DFT results

OV⁰ in 3C-SiC with side Sn and back C at (−1, −1, +0.5)% strain / VASP (PBE) / axial zero-field splitting (ZFS) constant D: 2306 MHz / rhombic fine-structure parameter E: 340 MHz / Fermi contact interaction for carbon-13 at C1: 59.4 MHz
NV⁻ in diamond with back Ge at (−0.4, +0.6, −0.5)% strain / our DFT code (PBE, 216 sites) / axial zero-field splitting (ZFS) constant D: 2092 MHz / Fermi contact interaction for carbon-13 at C1: 159 MHz / ¹³C dipolar hyperfine coupling b at C1: 25.9 MHz